Task: estimate the optB88-vdW//rev-vdW-DF2 result for AlH2(dmap) adsorbed on Al/Cu-terminated η2-CuAl(001) (axes b < c < a) (dmap: 1-dimethylamino-2-propoxide) (remark: the same calculation in rev-vdW-DF2 missed its lab check on binding energies).
Answer: Gibbs free energy change on adsorption (harmonic) at 200 °C and 10 Pa -1.21 eV, Gibbs free energy change on adsorption (harmonic) at 300 °C and 10 Pa -0.91 eV and Gibbs free energy change on adsorption (harmonic) at 400 °C and 10 Pa -0.61 eV

Q: What does optB88-vdW//rev-vdW-DF2 give for cyclo[C(CHCH3)CHCHCHCH]* on Al-terminated Ni2Al3(10-11) (remark: the same calculation in rev-vdW-DF2 missed its lab check on binding energies)?
A: The Gibbs free energy change on adsorption (harmonic) at 200 °C and 10 Pa is -1.47 eV, the Gibbs free energy change on adsorption (harmonic) at 300 °C and 10 Pa is -1.18 eV and the Gibbs free energy change on adsorption (harmonic) at 400 °C and 10 Pa is -0.89 eV.

Task: estimate the rev-vdW-DF2 result for CH3Cl adsorbed on Rh(100) (remark: this method missed its lab check on binding energies).
Answer: Gibbs free energy change on adsorption (harmonic) at 200 °C and 10 Pa 0.44 eV, Gibbs free energy change on adsorption (harmonic) at 300 °C and 10 Pa 0.65 eV and Gibbs free energy change on adsorption (harmonic) at 400 °C and 10 Pa 0.86 eV